Task: estimate the DFT (LDA) result for a neutral vacant zirconium site (VZr) in zirconium carbosulfide MAX phase (32-atom cell, chemical potentials of the pure elements) (remark: doubtful: it includes the strain energy of another functional's geometry).
Answer: ΔE_f 5.45 eV

Q: What does DFT (PBE) give for intermetallic RuRhAgAl(110) surface (space group #216) (8.7 Å thin film)?
A: The density of states N(E) averaged over approximately E_F ± 0.2 eV is 1.443 states/eV per atom.

Q: What does DFT (LDA) give for intermetallic BaAu2(11-20) surface (space group #191) (7.2 Å thin film) (remark: doubtful: it includes the strain energy of another functional's geometry)?
A: The E_surf is 0.85 J m⁻².

Task: estimate the HSE06@PBE result for the (100) surface of SnSiO4 (space group P-421m) (4.4 Å film).
Answer: calculated band gap E_g 4.61 eV

Task: estimate the DFT (PBEsol) result for beta-elemental mercury(110) surface (space group #139) (13.4 Å thin film).
Answer: E_surf 0.27 J m⁻²

Task: estimate the DFT (PBE) result for a slab cut parallel to the (100) plane of cobalt nickel silicide CoNi3Si4 (roughly 8 angstroms thick, using the ordered phase's crystallographic axes).
Answer: density of states N(E) averaged over approximately E_F ± 0.2 eV 0.481 states/eV per atom

Task: estimate the DFT (LDA) result for the (0001) surface of beta-Si3N4 (space group P63/m) (4.4 Å film).
Answer: calculated E_g^dir 1.417 eV
When bulk Si3N4 (c (cubic), Fd-3m) is measured, the band gap is 4.8 eV.

Q: What does DFT (PBEsol) give for the (100) surface of NbGeSb (space group P4/nmm) (5.5 Å film)?
A: The calculated band gap E_g is 0.00 eV.

Task: estimate the DFT (PBE) result for CIn2S(11-20) surface (space group #160) (5.8 Å thin film).
Answer: valence band maximum below the vacuum level 4.76 eV

Q: What does PET-MAD-S 1.6 (machine-learned potential) give for cubic perovskite cesium magnesium fluoride?
A: The max. Γ phonon freq. (computed cell) is 400.9 1/cm.

Q: What does DFT (PBE) give for AlAsGaN(11-20) surface (space group #156) (7.1 Å thin film)?
A: The CBM depth below vacuum is 4.30 eV.

Task: estimate the DFT (PBEsol) result for Pb4SnSe5 (space group R-3m).
Answer: cell parameter a 4.293 Å and c-axis length 52.61 Å